DFT results

We ran DFT (r2SCAN) on Hf₂AlN MAX phase and found that its density is 10.57 g/cm³, its energy above competing phases is 34 meV/atom, its cohesive energy is 6.45 eV/atom and its states at Fermi level is 0.32 per eV per atom.

We ran r²SCAN+U on tetragonal BaMn₂CmO₆ (P4/mmm, tetragonal) and found that its volume is 11.8 Å³ per atom.

We ran DFT-PBEsol on Ba8In2Ga (P-1) and found that its magnetic moment is 0.00 μB per atom.

When YB6 (Pm-3m) is calculated with DFT-PBEsol, the magnetic moment is 0.00 μB per atom.

We ran r²SCAN's bands fitted to HSE06's (with spin-orbit coupling) on rhombohedral InSiTe₃ (R3̄, rhombohedral) (temperature: 600, bands: hse06, carriers: electrons, doping: 19) and found that its band gap of the bands used, in HSE06 with spin-orbit coupling is 1.10 eV.

When trigonal MgCdSeS (P3m1, trigonal) is calculated with AMSET without the carriers' screening of phonons (r²SCAN's bands fitted to HSE06's, with spin-orbit coupling), the share of polar phonons in the pure crystal's scattering of electrons at 600 K is 96 %, the ratio of the best axis's peak power factor with electrons at 600 K by AMSET to the worst axis's at that doping is 1.0, the peak power factor with electrons at 600 K by AMSET along the best axis is 3.2 μW/(cm K²), the conductivity with 10¹⁹ electrons per cm³ at 600 K by AMSET is 85 S/cm and the mobility with 10¹⁹ electrons per cm³ at 600 K by AMSET is 53 cm²/(V s).

We ran phonons at Γ and the response to a field (r²SCAN+rVV10) on monoclinic CuGaTeS (Cc, monoclinic) and found that its static permittivity, as AMSET was given it is 12.1 and its polar phonon's effective energy is 32 meV.

When Mg2HgS3 (Cmc21) is calculated with DFT (r2SCAN), the electronic permittivity by r2SCAN is 4.79.

When hexagonal LiBa₂Cu (P6₃/mmc, hexagonal) is calculated with vdW-DF3-opt2, the formation energy is -0.02 eV per atom.

We ran DFT (LDA) on trigonal LiTi₃Te₆ (P3̄1m, trigonal) and found that its bulk modulus is 37 GPa.

When wurtz-stannite Cu₂CdSiSe₄ is calculated with r²SCAN+rVV10, the largest acousto-optic figure of merit for longitudinal sound is 20.42 10⁻¹⁵ s³/kg, the largest Brillouin figure n⁷p²/ρv is 121 10⁻⁹ m² s/kg, the change of the mean refractive index with pressure is -5.62 10⁻³ per GPa and the largest stress-optic coefficient is 34.75 per TPa.

When monoclinic ScCrSbO₆ (Cc, monoclinic) is calculated with r²SCAN+U, the volume is 11.2 Å³ per atom.

When the trigonal LaAgZnAs₂(0001) surface (P3m1, trigonal) is calculated with r²SCAN+rVV10 (remark: may be polar), the surface energy is 0.77 J/m².

When monoclinic Mn₅O₈ (C2/m, monoclinic) is calculated with DFT (r2SCAN), the spin-phonon shift at Γ is 22 cm⁻¹ and the lowest optical vibration at Γ in either order is 173 cm⁻¹.

When the (110) surface of Mg2HgCdS4 (I-42m) is calculated with r²SCAN+rVV10 (remark: perhaps lowered by a distortion), the surface energy is 0.71 J/m².

When orthorhombic Pr₃In₂Sn₃ (Cmcm, orthorhombic) is calculated with DFT (r2SCAN), the formation energy is -0.78 eV per atom.

When ZnIn2SnAs4 (I-42m) is calculated with DFT (r2SCAN), the magnetic moment is 0.00 μB per atom.

When tetragonal Cd₄BeSe₅ (I4̄, tetragonal) is calculated with DFT (r2SCAN), the electron-phonon coupling λ with 0.05 electrons per atom in r2SCAN is 0.283, the logarithmic mean energy of the phonons that couple with 0.05 electrons per atom in r2SCAN is 10.3 meV, the superconducting temperature by anisotropic theory with 0.05 electrons per atom in r2SCAN is 0.0 K and the superconducting temperature with 0.05 electrons per atom in r2SCAN is 0.0 K.

When orthorhombic RaCr₂O₆ (Cmcm, orthorhombic) is calculated with r²SCAN+U (remark: without scattering by spins), the lattice thermal conductivity along a at 300 K by the Boltzmann equation in r2SCAN+U is 1.20 W/(m K), the lattice thermal conductivity along b at 300 K by the Boltzmann equation in r2SCAN+U is 1.49 W/(m K), the lattice thermal conductivity along c at 300 K by the Boltzmann equation in r2SCAN+U is 4.63 W/(m K), the lattice thermal conductivity in its best direction at 300 K by the Boltzmann equation in r2SCAN+U is 4.63 W/(m K) and the mean lattice thermal conductivity with one isotope of each element at 300 K by the Boltzmann equation in r2SCAN+U is 2.47 W/(m K).

When tetragonal ZnIn₂SnP₄ (I4̄2m, tetragonal) is calculated with r²SCANh, the formation energy is -0.34 eV per atom.

We ran DFT (r2SCAN) on a (011̄1) slab of alarsite (AlAsO₄) and found that its surface energy is 1.04 J/m².

We ran DFT (r2SCAN) on trigonal AlGeTe₃ (P3̄1m, trigonal) and found that its electronic permittivity by r2SCAN is 10.48.

When CaGeO₃ wollastonite is calculated with DFT (r2SCAN), the formation energy is -2.52 eV per atom. In the lab, CaGeO3 (P-1) shows a formation enthalpy of -1285.3 kJ/mol (triclinic, 298 K).

When tetragonal Cu₂GaBS₄ (I4̄, tetragonal) is calculated with Boltzmann equation in r²SCAN, the share of the lattice thermal conductivity that is tunnelling between modes at 300 K by the Boltzmann equation in r2SCAN is 1.73 %, the ratio of the best direction's lattice thermal conductivity to the worst's at 300 K by the Boltzmann equation in r2SCAN is 1.06, the lattice thermal conductivity in its worst direction at 300 K by the Boltzmann equation in r2SCAN is 6.73 W/(m K), the mean width of the phonons, as a share of their frequency, at 300 K by the Boltzmann equation in r2SCAN is 1.94 % and the mean lattice thermal conductivity in r2SCAN at 300 K is 6.87 W/(m K).

When 2H-AgAlO₂ is calculated with DFT (r2SCAN), the lattice thermal conductivity along a at 300 K by the Boltzmann equation in r2SCAN is 44.73 W/(m K), the lattice thermal conductivity along b at 300 K by the Boltzmann equation in r2SCAN is 44.73 W/(m K), the lattice thermal conductivity along c at 300 K by the Boltzmann equation in r2SCAN is 39.30 W/(m K), the free path beyond which half of the heat is carried at 300 K by the Boltzmann equation in r2SCAN is 44.6 nm, the mean lattice thermal conductivity with one isotope of each element at 300 K by the Boltzmann equation in r2SCAN is 43.55 W/(m K) and the share of the heat-carrying phonons' scattering that is by four-phonon collisions at 300 K by the Boltzmann equation in r2SCAN is 11.8 %.

We ran DFT-PBEsol on tetragonal CuAlTe₂ (I4̄2d, tetragonal) (temperature: 300) and found that its lattice thermal conductivity along c at 300 K by the Boltzmann equation in PBEsol is 11.67 W/(m K). As measured, it has a thermal conductivity of 0.032 W/(cm K), or 3.2 W/(m K) (chalcopyrite).

We ran r²SCANh on chalcopyrite NaPN2 (I-42d) and found that its electronic permittivity is 3.68, its lowest optical vibration at Γ is 151 cm⁻¹ and its highest vibration at Γ, with the longitudinal shift is 1224 cm⁻¹.

When orthorhombic Nb₂PS₁₀ (P2₁2₁2, orthorhombic) is calculated with hybrid DFT (HSE06), the density-of-states mass of the holes in HSE06 is 5.93 mₑ, the complexity factor of the holes in HSE06 is 3.1, the hole mass in HSE06, in the lightest direction is 1.36 mₑ, the least vertical distance from the holes' band to the next, near its edge, in HSE06 is 0.00 eV, the assured complexity factor of the holes in HSE06 is 2.9 and the assured density-of-states mass of the holes in HSE06 is 4.68 mₑ.

We ran PBEsol+DMFT at 600 K with a fixed double counting on orthorhombic Mn₃Pd₅ (Cmmm, orthorhombic) (double counting: fixed, bands: pbesol, kelvin: 600) and found that its resistivity's change with a tenth of the assumed scattering rate is 23 %, its paramagnet's power factor at 600 K by DMFT is 8.2 μW/(cm K²) and its paramagnet's electronic thermal conductivity at 600 K by DMFT is 16.2 W/(m K).

When orthorhombic HfNbAs (Pnma, orthorhombic) is calculated with DFT (r2SCAN), the bulk modulus is 172 GPa.

We ran DFT (r2SCAN) on cubic Tl₃TaS₄ (I4̄3m, cubic) and found that its electronic permittivity by r2SCAN is 6.11.

When trigonal LaMnSbO₆ (P3̄1c, trigonal) is calculated with DFT (r2SCAN), the largest atomic moment is 2.51 μB, the magnetisation is 0.00 T and the lead of parallel spins over the best other order is -3 meV per magnetic atom.